DFT results

## Ag2NiSnF8 (P2/m, No. 10)
r2SCAN+U results
elastic constant C11: 26.5 GPa
elastic constant C12: 17.6 GPa
elastic constant C13: 32.6 GPa
elastic constant C22: 92.1 GPa
elastic constant C23: 24.1 GPa
elastic constant C33: 44.9 GPa

## HfTaFe4 (F-43m, No. 216)
r²SCAN results
elastic constant C11: 297 GPa
elastic constant C12: 118 GPa
elastic constant C44: 114 GPa

## Nb4P2S21 (C2, No. 5)
r2SCAN+rVV10 results
elastic constant C46: -1.4 GPa

## BaSrCuAl (R3m, No. 160)
r2SCAN+rVV10 results
elastic constant C11: 24.8 GPa
elastic constant C12: 16.1 GPa
elastic constant C13: 7.7 GPa
elastic constant C33: 26.6 GPa
elastic constant C44: 3.7 GPa
elastic constant C14: 2.2 GPa

## CuMnTiS4 (Imma, No. 74)
r²SCAN results
elastic constant C11: 143 GPa
elastic constant C12: 51.2 GPa
elastic constant C13: 67.5 GPa
elastic constant C22: 143 GPa
elastic constant C23: 75.5 GPa
elastic constant C33: 118 GPa

## K2Pt(NO2)4Br2 (P21/c)
r²SCAN results
elastic constant C46: 0.4 GPa

## Cs3PtP2 (C2/c)
r2SCAN+rVV10 results
remark: elastically unstable
elastic constant C44: 9.8 GPa
elastic constant C55: 20.8 GPa
elastic constant C66: -3.1 GPa
elastic constant C15: 19.7 GPa
elastic constant C25: -7.5 GPa
elastic constant C35: 5.2 GPa

## Mo6PtGa (Pm-3, No. 200)
r²SCAN results
elastic constant C11: 501 GPa
elastic constant C12: 146 GPa
elastic constant C44: 96.9 GPa

## C9H12O8Zn (P-1, No. 2)
r2SCAN+rVV10 results
elastic constant C24: -2.2 GPa
elastic constant C25: -0.4 GPa
elastic constant C26: -3.4 GPa
elastic constant C34: -6.1 GPa
elastic constant C35: -14.9 GPa
elastic constant C36: -1.7 GPa

## PdSnF6 (R-3, No. 148)
r²SCAN results
elastic constant C15: -8.1 GPa

## MgNi2O4 (Cm)
r2SCAN+U results
elastic constant C44: 52.8 GPa
elastic constant C55: 60.3 GPa
elastic constant C66: 77.0 GPa
elastic constant C15: -25.3 GPa
elastic constant C25: 30.6 GPa
elastic constant C35: 4.4 GPa

## Ba6Zn2Ga (Fmmm)
r2SCAN+rVV10 results
elastic constant C11: 37.9 GPa
elastic constant C12: 8.0 GPa
elastic constant C13: 8.9 GPa
elastic constant C22: 22.0 GPa
elastic constant C23: 7.9 GPa
elastic constant C33: 37.8 GPa